PET-MAD-S 1.6 (machine-learned potential) gives Hg3S2Se (I-4m2, no. 119) a bulk elastic modulus of 51 GPa.

PBEsol predicts that Cu2InAlO4 (copper indium aluminum oxide) (P-3m1, no. 164) has a bulk elastic modulus of 151 GPa.

PBEsol predicts that CoHf2 (Fm-3m) has a bulk elastic modulus of 136 GPa.

SevenNet-0 (machine-learned potential) gives Ca2AlTaO6 (P4/mmm) a bulk elastic modulus of 181 GPa.

PBEsol predicts that the Mn-Fe-Pd-Ni compound MnFePdNi5 (Immm, no. 71) has a bulk elastic modulus of 211 GPa.

SevenNet-l3i5 (machine-learned potential) gives cubic zirconia (Fm-3m, no. 225) a bulk elastic modulus of 232 GPa. In the lab, ZrO2 (cubic, Fm-3m) shows a bulk modulus of 239 GPa (film, nanostructure, nanocrystalline, 5-10 nm grains, stabilizer-free, derived from indentation, nanoindentation).

r2SCAN+D3(BJ)+SOC gives rock salt silver bromide (started as rocksalt) a bulk elastic modulus of 49 GPa. When it is measured, the bulk modulus is 40.7 GPa (298 K, adiabatic).

PBE+U gives otavite (CdCO3) (R-3c) a bulk elastic modulus of 100 GPa. When it is measured, the bulk modulus is 97 GPa.

MACE-MPA-0 (machine-learned potential) gives Y2TaNbO8 (yttrium tantalum niobium oxide) (C2, no. 5) a bulk elastic modulus of 141 GPa.

PET-OMat-S (machine-learned potential) gives SnSi6Ge7 (R3) a bulk elastic modulus of 67 GPa.

PET-MAD-S 1.6+D3(BJ) (machine-learned potential) gives In2SeS (R3m, no. 160) a bulk elastic modulus of 31 GPa.

PBEsol gives the Ni-Zn-Sn compound NiZnSn2 (P-3m1, no. 164) a bulk elastic modulus of 87 GPa.